Computed values

PBE0 gives Na4CaCd3Zr2O10 (P-1) a calculated least direct gap of 5.00 eV and a density of 5.27 g/cm³.

r²SCAN predicts that La4O5 (#166) has a density of 6.27 g/cm³, an energy above competing phases of 16 meV/atom, a cohesive energy of 6.72 eV/atom and a states at Fermi level of 0.11 per eV per atom.

r²SCAN gives Co4Fe9 (121) (#87) a work function of 4.34 eV.

r²SCAN+U gives TiMnCu2O6 (#1) a volume of 9.8 Å³/atom.

r²SCAN predicts that Sr3La2Sb4 (P41) has a volume of 35.4 Å³/atom.

r²SCAN predicts that Mo3GaO6 (#1) has a density of 6.28 g/cm³, an energy above competing phases of 70 meV/atom, a cohesive energy of 5.56 eV/atom and a states at Fermi level of 0.10 per eV per atom.

HSE predicts that RhSc2O5 (#9) has a calculated band gap of 0.23 eV.

r²SCAN gives Al4CuMn4Ge (211) (#83) a work function of 4.48 eV.